r²SCAN run on Na3(SeO4)F (P-43m) finished: formation energy = -1.78 eV per atom
r²SCAN run on ScPd9In2 (P4/mmm) finished: formation energy = -0.61 eV per atom
r2SCAN+rVV10 run on CsNCl (P21/c) finished: formation energy = -1.50 eV per atom
r²SCAN run on LaMnC2 (Cc) finished: formation energy = -0.28 eV per atom
r²SCAN run on Y3Cu4Si2 (P-62m) finished: formation energy = -0.49 eV per atom
r²SCAN run on MgNiPdGa (F-43m) finished: formation energy = -0.47 eV per atom
r2SCAN+U run on Cs2MgVF6 (Fm-3m) finished: formation energy = -3.26 eV per atom
r²SCAN run on Fe3Pt (Immm) finished: formation energy = -0.18 eV per atom
r²SCAN run on K2RuTe3O12 (R-3m) finished: formation energy = -1.31 eV per atom
r²SCAN run on Y2Ag5Zn12 (R-3m) finished: formation energy = -0.21 eV per atom
r²SCAN run on MgRhIn3 (Cmcm) finished: formation energy = -0.24 eV per atom
r²SCAN run on Nb5GaAs2 (I4/mcm) finished: formation energy = -0.61 eV per atom
r²SCAN run on Ba6Au5Bi (Immm) finished: formation energy = -0.82 eV per atom
r2SCAN+rVV10 run on ZrBi2 (I4/mcm) finished: formation energy = -0.38 eV per atom
r²SCAN run on Ba2NpRuO6 (Fm-3m) finished: formation energy = -2.77 eV per atom
r²SCAN run on CaCuGa (Pnma) finished: formation energy = -0.38 eV per atom
r²SCAN run on Sn5Sb (P6/mmm) finished: formation energy = 0.14 eV per atom
r2SCAN+U run on RaNiOsO6 (P312) finished: formation energy = -1.64 eV per atom
r²SCAN run on Li3Pa2US6 (C2/m) finished: formation energy = -1.71 eV per atom
r2SCAN+U run on Ba4Y2Cu6O13 (Fmmm) finished: formation energy = -2.14 eV per atom
r2SCAN+rVV10 run on C2H10Br2N4OS2 (P2/c) finished: formation energy = -0.42 eV per atom
r²SCAN run on ScCoPtSn (F-43m) finished: formation energy = -0.70 eV per atom
r²SCAN run on Ba2MgPd4Ga3 (P-4m2) finished: formation energy = -0.68 eV per atom
r2SCAN+U run on K2CaCu6O2(AsO4)4 (C2) finished: formation energy = -1.49 eV per atom